Simulation summary

Within r2SCAN, SrBiO5N in #8 is found to have a ∂E_g/∂p of -80.2 meV/GPa, a calculated hydrostatic deformation potential of the gap (dE_g/dlnV) of 3.76 eV, a calculated V(∂E_g^dir/∂V) of 3.39 eV and a bulk modulus −V(∂P/∂V) of 46.8 GPa.
Na4Ga3Ge3O12I in P-43n was studied in r2SCAN, where its ∂E_g/∂p equals 78.7 meV/GPa, its calculated hydrostatic deformation potential of the gap (dE_g/dlnV) equals -4.55 eV, its calculated V(∂E_g^dir/∂V) equals -4.57 eV and its bulk modulus −V(∂P/∂V) equals 57.8 GPa.
Within r2SCAN+U, barium chromate(V) in #5 is found to have a ∂E_g/∂p of -4.0 meV/GPa, a calculated hydrostatic deformation potential of the gap (dE_g/dlnV) of 0.31 eV, a calculated V(∂E_g^dir/∂V) of 0.20 eV, a fractional change in magnetic moment per fractional change in volume of 0.14 and a bulk modulus −V(∂P/∂V) of 77.8 GPa.
RbBe4(BO3)3 in Pnma was studied in r2SCAN, where its ∂E_g/∂p equals 159 meV/GPa, its calculated hydrostatic deformation potential of the gap (dE_g/dlnV) equals -8.06 eV, its calculated V(∂E_g^dir/∂V) equals -8.70 eV and its bulk modulus −V(∂P/∂V) equals 50.8 GPa.
Within r2SCAN+rVV10, Y2CaTe4 in #10 is found to have a ∂E_g/∂p of -79.8 meV/GPa, a calculated hydrostatic deformation potential of the gap (dE_g/dlnV) of 2.90 eV, a calculated V(∂E_g^dir/∂V) of 2.90 eV and a bulk modulus −V(∂P/∂V) of 36.4 GPa.
H3O4SF in #62 was studied in r2SCAN+rVV10, where its ∂E_g/∂p equals 96.2 meV/GPa, its calculated hydrostatic deformation potential of the gap (dE_g/dlnV) equals -1.55 eV, its calculated V(∂E_g^dir/∂V) equals -1.61 eV and its bulk modulus −V(∂P/∂V) equals 16.1 GPa.
Within r2SCAN, MgCr2SnSe6 in R3 is found to have a ∂E_g/∂p of 16.8 meV/GPa, a calculated hydrostatic deformation potential of the gap (dE_g/dlnV) of -1.20 eV, a calculated V(∂E_g^dir/∂V) of -0.92 eV, a fractional change in magnetic moment per fractional change in volume of 0.59 and a bulk modulus −V(∂P/∂V) of 71.5 GPa.
Within r2SCAN, Mo2NdSbO9 in #15 (remark: 4f levels left out) is found to have a ∂E_g/∂p of -39.0 meV/GPa, a calculated hydrostatic deformation potential of the gap (dE_g/dlnV) of 1.78 eV, a calculated V(∂E_g^dir/∂V) of 1.80 eV and a bulk modulus −V(∂P/∂V) of 45.7 GPa.
Sr2Cu2TeO6Br2 in P21/c was studied in r2SCAN, where its ∂E_g/∂p equals -7.2 meV/GPa, its calculated hydrostatic deformation potential of the gap (dE_g/dlnV) equals 0.37 eV, its calculated V(∂E_g^dir/∂V) equals 0.39 eV, its fractional change in magnetic moment per fractional change in volume equals 0.20 and its bulk modulus −V(∂P/∂V) equals 50.4 GPa.
Within r2SCAN+rVV10, TaCuBaS4 in #11 is found to have a ∂E_g/∂p of -93.5 meV/GPa, a calculated hydrostatic deformation potential of the gap (dE_g/dlnV) of 3.02 eV, a calculated V(∂E_g^dir/∂V) of 2.43 eV and a bulk modulus −V(∂P/∂V) of 32.3 GPa.
Within r2SCAN, Hf2ZrGeO8 in I-42m is found to have a ∂E_g/∂p of 16.5 meV/GPa, a calculated hydrostatic deformation potential of the gap (dE_g/dlnV) of -3.67 eV, a calculated V(∂E_g^dir/∂V) of -3.18 eV and a bulk modulus −V(∂P/∂V) of 222 GPa.
Within r2SCAN, double perovskite ReBa2LiO6 in #225 is found to have a ∂E_g/∂p of 2.5 meV/GPa, a calculated hydrostatic deformation potential of the gap (dE_g/dlnV) of -0.24 eV, a calculated V(∂E_g^dir/∂V) of -0.28 eV and a bulk modulus −V(∂P/∂V) of 94.4 GPa.
Within r2SCAN+U, chromium metaphosphate in #15 is found to have a ∂E_g/∂p of 54.5 meV/GPa, a calculated hydrostatic deformation potential of the gap (dE_g/dlnV) of -3.95 eV, a calculated V(∂E_g^dir/∂V) of -3.93 eV, a fractional change in magnetic moment per fractional change in volume of 0.01 and a bulk modulus −V(∂P/∂V) of 72.4 GPa.
Within r2SCAN+rVV10, Ba2Ag2S3 in C2/m is found to have a ∂E_g/∂p of 20.3 meV/GPa, a calculated hydrostatic deformation potential of the gap (dE_g/dlnV) of -1.07 eV, a calculated V(∂E_g^dir/∂V) of -1.40 eV and a bulk modulus −V(∂P/∂V) of 52.8 GPa.
double perovskite YNMO was studied in r2SCAN+U, where its ∂E_g/∂p equals 8.0 meV/GPa, its calculated hydrostatic deformation potential of the gap (dE_g/dlnV) equals -1.56 eV, its fractional change in magnetic moment per fractional change in volume equals 0.23 and its bulk modulus −V(∂P/∂V) equals 194 GPa.
Within r2SCAN+U, FeSrLiF6 in #14 is found to have a ∂E_g/∂p of -1.4 meV/GPa, a calculated hydrostatic deformation potential of the gap (dE_g/dlnV) of 0.08 eV, a calculated V(∂E_g^dir/∂V) of 0.08 eV, a fractional change in magnetic moment per fractional change in volume of 0.00 and a bulk modulus −V(∂P/∂V) of 56.9 GPa.